DFT results

Li2CGe (space group P6_3/mmc) | DFT-PBEsol | volume: 13 Å³ per atom
lanthanum aluminum germanide (space group I4_1md) | PBE+D3(BJ) (remark: doubtful) | density of states within about 0.2 eV of the Fermi level: 0.195 states/eV per atom
SrGaSnH (space group P3m1) | DFT-PBEsol | bulk modulus: 44 GPa
alpha-LiGaO2 (space group R-3m) | DFT-PBE (remark: without LO-TO splitting) | top optical phonon: 553 cm⁻¹
VTaN2 (space group Imm2) | DFT-r2SCAN | calculated band gap: 0.0 eV
TaNbN (space group P3m1) | DFT-r2SCAN | resistivity times mean free path, ρλ (mean over directions): 10.09 10⁻¹⁶ Ω m² | resistivity times mean free path, ρλ (in the basal plane): 11.50 10⁻¹⁶ Ω m² | resistivity times mean free path, ρλ (along c): 8.094 10⁻¹⁶ Ω m² | Poisson's ratio (Hill average): 0.311 | longitudinal speed of sound in a polycrystal: 5.994 km/s | transverse speed of sound in a polycrystal: 3.136 km/s
NbMo2Al (space group P4/mmm) | DFT-PBEsol | elastic Debye temperature: 411.2 K
ScInN2 (space group P4/mmm), +3.6% shear strain between [001] and [110] | DFT-PBEsol | shear modulus (Hill average): 120.8 GPa | Young's modulus (Hill average): 300.3 GPa | energy relative to the unstrained cell: 6.257 meV/atom | shear stress: 4.691 GPa | Poisson's ratio (Hill average): 0.243